compound & system & method & remark & Nb 3d core-level shift with respect to Nb_W in the -1 charge state [eV] & initial-state term of ΔEB(Nb 3d) (reference: Nb on the W site, defect charge -1) [eV] & final-state relaxation contribution to the Nb 3d BE shift (reference: Nb on the W sublattice at charge -1) [eV] \\
\hline
2H-WSe₂ & Hᵢ-Nb_W, 2H polytype, at the measured lattice, charge 0, atom: Nb with 1 H at 1.98 Å, 6 Se at 2.55 to 2.59 Å and 2 W at 3.27 Å, part of the defect & r²SCAN ΔSCF & such values missed their lab check, which had only other elements & 0.69 & 0.65 & 0.04 \\